DFT results

| Compound | Case | Method | Remark | Solution energy (taking up rutile SnO2 and NH3 and giving off β-Ga2O3 and H2O) [eV per Sn] | Change on doping in the vacuum-level step (face near the dopants minus far face) [eV] |
|---|---|---|---|---|---|
| (100)-oriented freestanding β-Ga2O3 (C2/m) film 6 cation layers thick | indexed on a 12.2 × 3.0 × 5.8 Å cell, 2×1 cell, bare, doped with 1 Sn for Ga and 1 N for O per 35 Å² cell, dopants in the second cation layer | r²SCAN+rVV10 | not checked against measurements | 1.867 | -0.22 |